SiF₄ adsorbed on the clean TiN(100) surface, coverage 0.86 per nm², intact by rev-vdW-DF2 -> shortest bond length between an Si atom of the adsorbate and an N atom of the surface 1.72 Å
Si₂Cl₆ adsorbed on an amorphous Si₃N₄ surface carrying 4.3 NH₂ and 4.3 NH groups per nm², coverage 0.86 per nm², intact by r2SCAN+rVV10 (remark: one small patch, and a learned potential made the glass; the surface is metastable, as it has a lower form) -> shortest bond length between an Si atom of the adsorbate and an N atom of the surface 1.87 Å, closest H···Cl hydrogen-bonding contact, surface N-H as donor 2.35 Å, largest Si-Cl bond length change, adsorbed minus free molecule 0.218 Å, largest-magnitude change in Si-Si bond length on adsorption (signed) 0.036 Å
SiH₄(ads) on bare cubic-phase TaN(100), distorted, coverage 0.65 per nm², intact by RPBE (remark: distant slab atoms move, so it may depend on the cell's size; the thin slab distorts; the surface is metastable, as it has a lower form; at best metastable, as a reacted form is lower in r2SCAN+rVV10) -> shortest bond length between an Si atom of the adsorbate and an N atom of the surface 1.76 Å
SiCl4 adsorbed on α-cristobalite SiO2(101) with 4.9 NH2 per nm², coverage 0.61 per nm², intact by r2SCAN+rVV10 (remark: the surface is metastable, as it has a lower form) -> shortest bond length between an Si atom of the adsorbate and an N atom of the surface 1.98 Å, largest Si-Cl bond length change, adsorbed minus free molecule 0.106 Å
Si(nPr)(OMe)3 adsorbed on bare β-Mo2N(001), coverage 0.69 per nm², intact by vdW-DF2 (remark: the surface is metastable, as it has a lower form) -> shortest bond length between an Si atom of the adsorbate and an N atom of the surface 1.80 Å